First-principles data

We ran rev-vdW-DF2 on the Te_As defect (3-fold site) in PtBa2As2 (C2/m, monoclinic) (1 in every 12 substituted) and found that its D(E) averaged from about 0.4 eV below to about 0.4 eV above EF is 0.419 states/eV per atom.
We ran LDA on Ir5Hf3B2 (P4/mbm, tetragonal) and found that its D(E) averaged from about 0.4 eV below to about 0.4 eV above EF is 0.332 states/eV per atom.
We ran r²SCAN-L on GaPd2Ba (Pmmn, orthorhombic) and found that its D(E) averaged from about 0.4 eV below to about 0.4 eV above EF is 0.382 states/eV per atom.
When the As_Se defect (site 4 of 4) in PdPt5Se12 (C2/m, monoclinic) (1 in every 24 substituted) is calculated with vdW-DF, the D(E) averaged from about 0.4 eV below to about 0.4 eV above EF is 0.200 states/eV per atom.
We ran r2SCAN on In8CuAgNi2 (P422, tetragonal) and found that its D(E) averaged from about 0.4 eV below to about 0.4 eV above EF is 0.428 states/eV per atom.
We ran vdW-DF2 on W2C3 (Imm2) and found that its D(E) averaged from about 0.4 eV below to about 0.4 eV above EF is 0.370 states/eV per atom.
When the Ni_Mo^{0} defect (next to 6 Mo, 4 Ni and 2 W) in ordered W1.5Mo1.5Ni (P4mm, tetragonal) (calculated in a cell of 32 atoms) is calculated with LDA, the D(E) averaged from about 0.4 eV below to about 0.4 eV above EF is 0.861 states/eV per atom.
When the Y_i^{0} defect in ScY3Ca4Te8 (R-3m, rhombohedral) (calculated in a cell of 32 atoms) is calculated with r2SCAN, the D(E) averaged from about 0.4 eV below to about 0.4 eV above EF is 0.537 states/eV per atom.
When the Nb_Ti defect (6-fold site) in NiTi2 (Fd-3m, cubic) (1 in every 16 substituted) is calculated with TASK, the D(E) averaged from about 0.4 eV below to about 0.4 eV above EF is 1.111 states/eV per atom.
When Sr2ZnGa4Ge3 (P-4m2) is calculated with PBEsol, the D(E) averaged from about 0.4 eV below to about 0.4 eV above EF is 0.300 states/eV per atom.
When CuAg5 (Amm2, orthorhombic) is calculated with r2SCAN, the D(E) averaged from about 0.4 eV below to about 0.4 eV above EF is 0.268 states/eV per atom.
When In2AgSc3 (P-3m1, trigonal) is calculated with MS-PBEl, the D(E) averaged from about 0.4 eV below to about 0.4 eV above EF is 0.741 states/eV per atom.